With HSE06 with spin-orbit coupling where it matters, at 300 K, we obtain for Ag2GeTe2Se (space group No. 36) a density-of-states mass of the holes in HSE06 of 2.14 mₑ.
With r²SCAN, we obtain for Sc4Rh3Cu (space group No. 229) a surface energy of the lowest termination of the easiest face of 1.38 J/m².
With r²SCAN, we obtain for Sc7Ga2Te2 (space group No. 44) a density of 4.70 g/cm³, an energy above competing phases of 17 meV/atom, a cohesive energy of 4.29 eV/atom and a states at Fermi level of 0.57 per eV per atom.
Calculations on Y2Ge2O7 (space group No. 14) with a search for hops corrected in HSE06 (with a learned potential, which alone relaxed some or all structures) (remark: here with no correction for the supercell's size) yield a migration barrier for interstitial Cu along the easiest path, by HSE06 of 0.804 eV.
Calculations on a (111)-oriented FeIr3 surface (space group No. 221) with r²SCAN yield a surface energy of 2.30 J/m2.
With HSE06, we obtain for Cd3Te2S (space group Cc) a theoretical least direct gap of 1.55 eV and a theoretical band gap with spin-orbit coupling of 1.34 eV.
With r2SCAN+rVV10, we obtain for La3N2Cl3 (space group No. 63) a volume of 23.4 Å³/atom.
Calculations on Bi8Ir7SiO32 (space group No. 1) with r2SCANh yield a theoretical band gap of 0.00 eV.
Calculations on CsAsSe3 (space group No. 4) with DD-RSH-CAM with spin-orbit coupling yield a theoretical band gap of 2.47 eV.
Calculations on LiMn2Ni9 (space group No. 123) with r²SCAN yield a mean energy of a set of vacancies of 1.64 eV.
With r2SCAN+rVV10, we obtain for TiSnSe3 (space group No. 62) a net magnetic moment of 0.00 μB/atom.
With r²SCAN, we obtain for a (100)-oriented YNiC2 surface (space group No. 38) (nonmagnetic calculation) a surface energy of 1.89 J/m2.